{"formula": "β-Si3N4(0001) with 6.0 Si-H and 6.0 NH per nm²", "case": "band of the bend of SiH bonded to three N (the lower in wavenumber of 2 such; 15 modes per cell), A_cell = 1.5 nm²", "xc": "PBEsol", "remark": "not checked against measurements; rough, from few k-points", "IR intensity per cell summed over both in-plane directions [km/mol]": 4500}